Hg3ZnS4 (Amm2) (Imm2 order) was studied in PBEsol, where its formation enthalpy equals -0.3 eV/atom.

Within HSE06, tetragonal potassium lanthanum bromide (KLaBr₄) (P4/mmm, #123) is found to have a formation enthalpy of -2.1 eV/atom.

trigonal palladium scandium telluride (Pd₂ScTe₃) (P3̄m1, #164) was studied in rev-vdW-DF2 (remark: doubtful: it includes the strain energy of another functional's geometry), where its formation enthalpy equals -0.5 eV/atom.

Within rev-vdW-DF2, monoclinic bismuth tantalum selenide (BiTaSe₄) (C2/m, #12) is found to have a formation enthalpy of -0.5 eV/atom.

Within TM, monoclinic C₅Br₈F₄N₂O (C2/c, #15) (remark: doubtful: it includes the strain energy of another functional's geometry) is found to have a formation enthalpy of 0.0 eV/atom.

FePtPdNi (I-4m2) was studied in SOGGA, where its formation enthalpy equals -0.1 eV/atom.

Within LDA, Pb5CdSn2Se8 (Cm) (remark: doubtful: it includes the strain energy of another functional's geometry) is found to have a formation enthalpy of -0.5 eV/atom.

Within PBEsol, orthorhombic In₇N₂PAs₄ (Imm2, #44) is found to have a formation enthalpy of 0.0 eV/atom.

Within N12, monoclinic In₄AlP₂Sb₃ (C2, #5) (remark: doubtful: it includes the strain energy of another functional's geometry) is found to have a formation enthalpy of 0.1 eV/atom.

Cd4MgSe5 (I-4) was studied in HSE06, where its formation enthalpy equals -0.9 eV/atom.

rhombohedral intermetallic Ta₆V₆PdPt₃ (R3, #146) was studied in r2SCAN, where its formation enthalpy equals -0.4 eV/atom.

Within LAK, tetragonal zinc tungsten oxide (ZnWO₄) (I4₁/a, #88) (remark: doubtful: it includes the strain energy of another functional's geometry) is found to have a formation enthalpy of -2.1 eV/atom. When ZnWO4 (P2/c) is measured, the formation enthalpy is -293 kcal/mol (298 K).

Within MS2, HfTi3MoC5 (R3m) (remark: doubtful: it includes the strain energy of another functional's geometry) is found to have a formation enthalpy of -0.7 eV/atom.

Within r2SCAN+rVV10, Ag9Zn2 (C2/m) (remark: doubtful: it includes the strain energy of another functional's geometry) is found to have a formation enthalpy of 0.0 eV/atom.

Within vdW-DF-cx, orthorhombic Sc₄SbS₂ (Cmcm, #63) (remark: doubtful: it includes the strain energy of another functional's geometry) is found to have a formation enthalpy of -1.6 eV/atom.

Within r2SCAN, tetragonal intermetallic MnNi₅Al (P4/mmm, #123) (remark: not the ground state; doubtful) is found to have a formation enthalpy of -0.1 eV/atom.

Within optB88-vdW, Ca2Cu3AlPb4 (P-4m2) (remark: doubtful: it includes the strain energy of another functional's geometry) is found to have a formation enthalpy of -0.1 eV/atom.

MoPt2-type VNi₂ was studied in AM05, where its formation enthalpy equals -0.3 eV/atom.

Within HSE06, monoclinic intermetallic RuIrCo₄ (C2/m, #12) (remark: doubtful: it includes the strain energy of another functional's geometry) is found to have a formation enthalpy of 0.2 eV/atom.

trigonal copper gallium sulfide (CuGa₂S₄) (P3̄m1, #164) was studied in HSE06 (remark: doubtful: it includes the strain energy of another functional's geometry), where its formation enthalpy equals -0.5 eV/atom.

tetragonal intermetallic TiCo₅Al₄ (P4/mmm, #123) was studied in TM (remark: doubtful: it includes the strain energy of another functional's geometry), where its formation enthalpy equals -0.6 eV/atom.

rhombohedral Sb₄Te₃ (R3̄m, #166) was studied in LDA, where its formation enthalpy equals -0.1 eV/atom.

Within r2SCAN+rVV10, C6HF2N3O6 (C2) is found to have a formation enthalpy of -0.3 eV/atom.

Within RPA@PBEsol, rhombohedral intermetallic FeCo (R3̄m, #166) (remark: doubtful: it includes the strain energy of another functional's geometry) is found to have a formation enthalpy of 0.1 eV/atom.

Ba2Pd3O5 (Cmmm) was studied in r2SCAN, where its formation enthalpy equals -1.5 eV/atom.

Within r2SCAN, hexagonal intermetallic PdCu₅ (P6̄2m, #189) is found to have a formation enthalpy of 0.0 eV/atom.

WZnAl2 (I-4m2) was studied in r2SCAN, where its formation enthalpy equals -0.1 eV/atom.

tetragonal manganese iron nickel boride (MnFeNiB) (I4̄, #82) was studied in PBE, where its formation enthalpy equals -0.2 eV/atom.

monoclinic KSbF₄ (C2, #5) was studied in PBEsol, where its formation enthalpy equals -2.5 eV/atom.

tetragonal indium gallium aluminum arsenide (InGa₂AlAs₄) (P4̄2m, #111) was studied in PBEsol, where its formation enthalpy equals -0.3 eV/atom.

Within BEEF-vdW, Co3Ni5Sn4 (P3m1) (remark: doubtful: it includes the strain energy of another functional's geometry) is found to have a formation enthalpy of 0.0 eV/atom.

1T-NbS2 (P-3m1) was studied in MACE-MPA-0 (machine-learned potential) (remark: doubtful: it includes the strain energy of another functional's geometry), where its formation enthalpy equals -1.0 eV/atom. Experimentally, NbS2 (phase not stated) has a formation enthalpy of -356 kJ/mol (298.15 K).